DFT results

* Si-substituted GaP (F-43m, 1.56% Si occupancy on the P site, 3.9×10²⁰ cm⁻³), periodic array of neutral dopants, at the undoped r2SCAN lattice, no spin-orbit coupling: LAK on r²SCAN geometries (remark: not checked against measurements) energy of the L valley above the CBM (undoped) 0.229 eV, doping-induced shift of the L valley relative to the conduction band edge 0.003 eV, Ec(Γ) − E_CBM in the undoped host 0.660 eV, doping shift ΔEΓ − ΔEc of the CB valley at Γ relative to the band edge 0.002 eV
* GaP (F-43m) with C on 1.56% of the P sites (3.9×10²⁰ cm⁻³), periodic array of neutral dopants, at the undoped r2SCAN lattice, no spin-orbit coupling: TASK on r²SCAN geometries (remark: not checked against measurements) energy of the L valley above the CBM (undoped) 0.232 eV, doping-induced shift of the L valley relative to the conduction band edge -0.031 eV, Ec(Γ) − E_CBM in the undoped host 0.797 eV, doping shift ΔEΓ − ΔEc of the CB valley at Γ relative to the band edge -0.073 eV
* Al-substituted GaAs (F-43m, 1.56% Al occupancy on the Ga site, 3.4×10²⁰ cm⁻³), periodic array of neutral dopants, at the undoped r2SCAN lattice, no spin-orbit coupling: r²SCAN (remark: not checked against measurements) energy of the L valley above the CBM (undoped) 0.410 eV, doping-induced shift of the L valley relative to the conduction band edge -0.008 eV
* As-substituted ZnTe (F-43m, 1.56% As occupancy on the Te site, 2.8×10²⁰ cm⁻³), periodic array of neutral dopants, at the undoped r2SCAN+rVV10 lattice, no spin-orbit coupling: r²SCAN (remark: not checked against measurements) energy of the L valley above the CBM (undoped) 0.355 eV, doping-induced shift of the L valley relative to the conduction band edge 0.009 eV
* Ge-substituted AlSb (F-43m, 1.56% Ge occupancy on the Sb site, 2.7×10²⁰ cm⁻³), periodic array of neutral dopants, at the undoped r2SCAN+rVV10 lattice, no spin-orbit coupling: TASK on r²SCAN geometries (remark: not checked against measurements) energy of the L valley above the CBM (undoped) 0.373 eV, doping-induced shift of the L valley relative to the conduction band edge -0.005 eV, Ec(Γ) − E_CBM in the undoped host 0.956 eV, doping shift ΔEΓ − ΔEc of the CB valley at Γ relative to the band edge -0.008 eV